Calculations on the PaAs(100) (Fm-3m)/ZrGe<sub>2</sub>(010) (Cmcm) interface with r²SCAN+rVV10 yield a closest atomic contact across the interface of 2.82 angstrom.

Calculations on the W(111) (Im-3m)/YOF(0001) (R-3m) interface with r²SCAN+rVV10 yield a closest atomic contact across the interface of 2.28 angstrom and an interface dipole potential of 1.33 eV.

Calculations on P63/mmc V2GaC(0001) on P-3m1 Sm2O2Se(01-11) with r²SCAN+rVV10 yield a closest atomic contact across the interface of 2.02 angstrom and an interface dipole potential of 2.09 eV.

Calculations on the LaRh(010) (Cmcm)/GeS(100) (Pnma) interface with r²SCAN+rVV10 yield a closest atomic contact across the interface of 2.37 angstrom and an interface dipole potential of -1.49 eV.

With r²SCAN+rVV10, we obtain for the Hf(10-11) (P6<sub>3</sub>/mmc)/NdScO<sub>3</sub>(001) (Pnma) interface a closest atomic contact across the interface of 2.09 angstrom and an interface dipole potential of 1.96 eV.

Calculations on the Y<sub>4</sub>C<sub>5</sub>(010) (Pbam)/V<sub>2</sub>O<sub>5</sub>(001) (P2<sub>1</sub>/m) interface with r²SCAN+rVV10 yield a closest atomic contact across the interface of 2.34 angstrom and an interface dipole potential of -4.07 eV.

Calculations on the ErMg(100) (Pm-3m)/PtP<sub>2</sub>(100) (Pa-3) interface with r²SCAN+rVV10 yield a closest atomic contact across the interface of 2.57 angstrom and an interface dipole potential of -2.33 eV.

With r²SCAN+rVV10, we obtain for the WSi<sub>2</sub>(101) (I4/mmm)/YF<sub>3</sub>(010) (Pnma) interface a closest atomic contact across the interface of 2.68 angstrom and an interface dipole potential of 0.51 eV.